[r²SCAN] Ga3In3PSb5 (#8): cell parameter a = 14.56 Å, b lattice parameter = 4.407 Å, cell length c = 12.48 Å
[r²SCAN] Sr2ZnPBi (Cmc21), Te substituting for P, 25% Te: cell parameter a = 4.617 Å, b lattice parameter = 16.53 Å, cell length c = 8.007 Å, mean dopant–neighbour distance over the 2 closest atoms = 2.943 Å, ΔV_atom/V_atom = 4.627 %
[r²SCAN] GaTi2Ge3 (#38): cell parameter a = 3.671 Å, b lattice parameter = 3.661 Å, cell length c = 14.17 Å, D_calc = 6.687 g/cm^3, average nearest-neighbor distance = 2.608 Å, shortest nearest-neighbor distance = 2.588 Å
[r²SCAN] RhIr2La4 (#12): cell parameter a = 14.45 Å, b lattice parameter = 4.360 Å, cell length c = 7.404 Å, D_calc = 8.643 g/cm^3, average nearest-neighbor distance = 2.856 Å, ∠(a, c) of the conventional cell = 120.8 degrees
[r²SCAN] Ca2Pt3InAl4 (P-4m2), Hg substituting for In, 1 in 4: cell parameter a = 4.261 Å, cell length c = 10.76 Å, mean dopant–neighbour distance over the 8 closest atoms = 2.826 Å, ΔV_atom/V_atom = -0.145 %
[r²SCAN] ordered Ta0.2Nb0.8C (#166): cell parameter a = 3.166 Å, cell length c = 38.78 Å
[PBEsol] Ta (#229), Ba_Ta, 1 in 32: cell parameter a = 3.300 Å, mean dopant–neighbour distance over the 8 closest atoms = 2.946 Å, ΔV_atom/V_atom = 1.710 %
[HSE06] MoInO4F (#12): cell parameter a = 9.217 Å, b lattice parameter = 7.093 Å, cell length c = 8.765 Å
[r²SCAN+rVV10] Mn2GeBr6 (C2/m), Se substituting for Br (next to 2 Ge and 1 Mn), 1 in 24: cell parameter a = 16.69 Å, b lattice parameter = 3.881 Å, cell length c = 7.776 Å, mean dopant–neighbour distance over the 3 closest atoms = 2.558 Å, ΔV_atom/V_atom = -0.690 %
[r²SCAN] Sn3Te (#123), Pb_Sn (next to 4 Sn and 2 Te), 1 in 24: cell parameter a = 4.397 Å, cell length c = 6.242 Å, mean dopant–neighbour distance over the 6 closest atoms = 3.177 Å, ΔV_atom/V_atom = 0.574 %
[PBEsol] Z-phase TaCrN (P4/nmm): cell parameter a = 2.993 Å, cell length c = 7.287 Å, D_calc = 12.56 g/cm^3, average nearest-neighbor distance = 2.070 Å, shortest nearest-neighbor distance = 2.036 Å
[r²SCAN+D3(BJ)] SiS2 (#137): cell parameter a = 3.355 Å, cell length c = 11.03 Å, D_calc = 2.465 g/cm^3, average nearest-neighbor distance = 2.145 Å, mean separation ⟨d⟩ between silicon and its 4 closest neighbors = 2.145 Å; vs experiment: SiS2 (Ibam): density = 2 g/cm³